We ran harmonic transition-state theory on RPBE//rev-vdW-DF2 on CH₂C(CH₂)C(CH₂)CH₂(a) → CH₂C(CH)C(CH₂)CH₂(a) + H(a) on the (110) face of CsCl-prototype RuSi terminated by both Ru and Si and found that its log10 k_f(200 °C) in s⁻¹ is 1.8, its log10 k_f(300 °C) in s⁻¹ is 3.6, its log10 k_f(400 °C) in s⁻¹ is 5.0 and its log10 k_b (s⁻¹ per site, unit coverages) at 300 °C is 9.7. We ran rev-vdW-DF2//r2SCAN+rVV10 on the etch step *ReO2 + *O → ReO3(g) (the Re is an adatom, and takes O from the terrace) on Re(0001) with 1.0 O per nm² on its terrace (1.05 nm² cell) (remark: not checked against measurements) and found that its energy of reaction to the adsorbed products, desorption energy not included is 0.69 eV and its energy change to the adsorbed product in its lowest-energy binding mode found is 0.71 eV. We ran ωB97X-D3(BJ) on gaseous TiCp(NMe2)3⁺ (doublet, cation of: (cyclopentadienyl)tris(dimethylamido)titanium) and found that its Hirshfeld spin population per dimethylamido ligand (lowest value) is 0.03 and its highest Hirshfeld spin population ρ_spin on a single NMe₂ ligand is 0.89. When the band of the N-H stretch of hydrogen-bonded NH bonded to Al and Hf (one mode per cell) at the reacting site after the step N-H* + HfCl4 → N-HfCl3* + HCl on AlN(10-10) with 1 ML NH₂ atop surface Al and 1 ML H atop surface N (one per site) (A_cell = 0.9 nm²) is calculated with rev-vdW-DF2 (remark: the product may have lower forms), the average length of the bonds undergoing the stretching vibration is 1.046 Å.